Simulation summary

We ran r2SCAN+U (U by linear response) on FePdF5 (P-1) (element: Pd) and found that its r2SCAN+U band gap (on-site term only, from r2SCAN linear response) is 4.22 eV.